DFT results

- triclinic C₁₄H₁₄ClNO₆ [P1̄, #2]: r2SCAN+rVV10 abs(C_Q) for Cl 67.6 MHz, maximum chlorine nuclear quadrupole resonance (NQR) frequency 33.9 MHz